- amorphous ZrO2, Na-for-Zr substitution: hybrid DFT (HSE06) (remark: this method missed its lab check; a learned potential made the glass) σ of the vertical level E − EV over sites, q = -2 → -3 0.29 eV
- amorphous SiO2, interstitial Au atom: hybrid DFT (HSE06) (remark: this method missed its lab check; a learned potential made the glass; HSE06 spreads holes too much in silica; often inside a band) σ of the vertical level E − EV over sites, q = +1 → +2 0.07 eV